[r2SCAN] Si2N2O (space group Cmc21), O on N's site next to interstitial H, charge 0 (remark: such values missed their lab check): initial-state O 1s core-level binding energy shift relative to the pristine crystal for an atom 3.5 Å from the defect center = 0.02 eV, initial-state N 1s core-level binding energy shift relative to the pristine crystal for an atom 3.7 Å from the defect center = 0.10 eV, initial-state N 1s core-level binding energy shift relative to the pristine crystal for an atom 3.8 Å from the defect center = -0.27 eV, initial-state O 1s core-level binding energy shift relative to the pristine crystal for an atom 4.1 Å from the defect center = 0.04 eV, initial-state O 1s core-level binding energy shift relative to the pristine crystal for an atom 4.3 Å from the defect center = -0.02 eV, initial-state N 1s core-level binding energy shift relative to the pristine crystal for an atom 4.6 Å from the defect center = -0.08 eV
[PBEsol ΔSCF on r2SCAN+rVV10 geometries] amorphous Al2O3 with 7.2 F per nm², Al atom (bonded to 2 C and Cl, and to F of the surface) of intact adsorbed AlMe2Cl, coverage 0.90 per nm² (remark: its lab check passed, but had no case like this; one small patch, and a learned potential made the glass; the surface is metastable, as it has a lower form; its calibration, in a metal, may not carry over; a bond of the surface opens): binding energy E_b of the aluminum 2p3/2 level with respect to the vacuum level of the surface without adsorbates (calibrated to one measured line) = 79.93 eV
[r2SCAN+rVV10] Si(110):H (1 H per top Si), etch step Cl2(g) → Cl (on a further Si) + Cl (on the site's own Si and its neighbour H), with the surface's Si-H (the named bond) parted (the first reaction of Cl2 near the Si-H end group's bond of (*Si)(*SiH)2SiH), periodic slab with a lateral area of 1.25 nm²: change in outward dipole moment per cell from the initial surface to the transition state = -0.66 e Å, TS Hirshfeld charge (reacting H atom) = 0.03 e, shift in the cell's outward dipole moment in the adsorbed-product state, referenced to the surface before the step = -0.09 e Å
[r2SCAN+rVV10] Ru(0001), with a full layer of H in fcc hollows, Zr atom (in C11H24N3Zr, which has no bond to the surface; bonded to 3 N and 5 C) of reacted ZrCp(NMe2)3 (turned into C11H24N3Zr (with H from the slab, with no bond to the surface)), coverage 0.99 per nm² (remark: other products may be lower): shortest Zr–N bond = 2.00 Å, longest Zr–N bond length = 2.37 Å, shortest Zr–C bond = 2.50 Å, longest Zr–C bond length = 2.55 Å, vertical distance above the highest heavy atom of the adsorbate-free surface = 4.6 Å
[r2SCAN+rVV10] stack of α-In2Se3 (fourfold side up), α-In2Se3 (fourfold side down) and α-In2Se3 (fourfold side down) (bottom to top) in AcBbA BcCaB CaAbC stacking, registry given bottom first, anions in caps (remark: not checked against measurements; rough, as the gap is nearly or fully closed): site-averaged electrostatic potential difference φ_2 − φ_1 (layers indexed bottom to top) = 148.1 mV, electron transfer into layer 2 from the underlying layer 1 = -2.61 ×10¹² cm⁻², site-averaged electrostatic potential difference φ_3 − φ_2 (layers indexed bottom to top) = -1022.6 mV, electron transfer into layer 3 from the underlying layer 2 = -7.97 ×10¹² cm⁻²
[PBEsol] α-cristobalite SiO2(101) with a single-silanol density of 4.9 nm⁻², band of the Si-O stretch of OH bonded to Si (mixed with the motion of the slab's own bonds; bend of OH bonded to Si; one mode per cell) at the reacting site before the step O-HfCl3* + H2S → O-HfCl2(SH)* + HCl (earlier: HfCl4 binds at O-H and loses Cl as HCl), lateral cell size 1.6 nm² (remark: not checked against measurements): IR intensity per cell with the field normal to the surface = 2.5 km/mol
[r2SCAN with a full core hole] a-InGaZnO4 (cooling rate 3 K/ps), O atom (neighbours Ga at 1.88 Å (which has 4 O), Zn at 2.00 Å (3 O), Zn at 2.10 Å (4 O), In at 2.18 Å (5 O); 2.97 Å from the defect) at an O vacancy (charge +2; the missing O was bonded to 1 In, 1 Ga and 2 Zn; nearest metals Zn at 2.2 Å, In at 2.5 Å, Ga at 2.7 Å, Zn at 3.0 Å and In at 3.5 Å), 1 eV line broadening, absolute energy scale set by the measured peak of ZnO (remark: not checked against measurements; a learned potential made the glass; includes a lasting rearrangement of the glass): O K-edge absorption intensity at the top of peak 1 of 5 (as a cross section) = 0.90 Mb, maximum cross-section σ_max of O K-edge absorption peak 2 of 5 = 1.06 Mb, maximum cross-section of the 3rd of 5 peaks in the O K-edge absorption spectrum = 1.07 Mb, O K-edge absorption cross section at the 4th of 5 peaks = 0.46 Mb, O K-edge absorption cross section at the 5th of 5 peaks = 0.30 Mb
[HSE06] HfNiSi (space group No. 62), r2SCAN-optimized geometry with lattice parameters b < a < c (remark: its Fermi surface is small, so slight doping could change this greatly): average Fermi velocity = 4.17 ×10⁵ m/s
[r2SCAN molecular dynamics] hydroxylated monoclinic HfO2(-111), with 2.3 terminal OH and 2.3 bridging OH per nm², recoil ejection of OH from the surface, kick along the outward normal to the group OH as a whole, which has 1 O-Hf bond to the surface and whose O lies 0.57 Å below the highest atom, 1.31 nm² cell at 0 K, one trajectory after a recoil of 6.542 eV: magnetisation integrated within the OH group's atomic spheres at t = 6.45 fs = 0.00 μ_B, magnetisation integrated within the OH group's atomic spheres at t = 13.8 fs = 0.00 μ_B, magnetisation integrated within the OH group's atomic spheres at t = 22.34 fs = 0.00 μ_B, magnetisation integrated within the OH group's atomic spheres at t = 31.34 fs = 0.00 μ_B, magnetisation integrated within the OH group's atomic spheres at t = 41.84 fs = 0.00 μ_B, magnetisation integrated within the OH group's atomic spheres at t = 53.84 fs = 0.35 μ_B
[a collision-limit estimate on r2SCAN-D4//PBE0-D3(BJ)] gas-phase reaction [B(SiH3)3]2 → 2 B(SiH3)3 (remark: not checked against measurements): common logarithm of an upper bound on the high-pressure-limit rate constant in s⁻¹ at 200 °C = -3.8, common logarithm of an upper bound on the high-pressure-limit rate constant in s⁻¹ at 300 °C = 0.6, common logarithm of an upper bound on the high-pressure-limit rate constant in s⁻¹ at 400 °C = 3.6
[transition-state theory on r2SCAN+rVV10] amorphous Si3N4 with 4.3×10¹⁴ cm⁻² NH2 and 4.3×10¹⁴ cm⁻² NH, tricarbonyl(trimethylenemethane)ruthenium adsorbed on a full inhibitor layer of benzotriazole (bound by benzotriazole + NH2* → C6H4N3* + NH3; 3.4 per nm²), lateral cell area: 1.16 nm² (remark: not checked against measurements; one patch of a glass that a learned potential made; the slab has a lower form; with estimated vibrations): Arrhenius activation energy for molecular desorption (250 °C) = 0.50 eV, log₁₀ of the Arrhenius prefactor for desorption of the intact molecule, in s⁻¹, at 250 °C = 17.6, common logarithm of k_des in s⁻¹ for the molecularly adsorbed species leaving intact at 150 °C = 11.6, common logarithm of k_des in s⁻¹ for the molecularly adsorbed species leaving intact at 250 °C = 12.8
[PBEsol] Cu (space group No. 225), V solute substituting for Cu at the 60° dislocation with Burgers vector 1/2⟨110⟩, 1/2⟨110⟩(111) slip system, dislocation line along ⟨110⟩, one defect every 7.6 Å along the dislocation: shortest interatomic distance to V in the bulk crystal = 2.53 Å, Lowdin charge of V, bulk = -0.11 e, Hirshfeld magnetic moment of V in the bulk = 1.29 μ_B